Simulation summary

1. Ca2Pt3Sn in No. 166, substitutional gold impurity at the platinum site (AuPt), 1-in-12 replacement: r2SCAN+rVV10 substitution energy 0.69 eV